Calculated properties

formula, space group, case, theory, density of electronic states g(E) within roughly 0.4 eV on either side of the Fermi level [states/eV per atom]
Hf6BGe2, P31m, "neutral hafnium vacancy (14-fold site), 27 atoms/cell", SCAN+rVV10, 0.701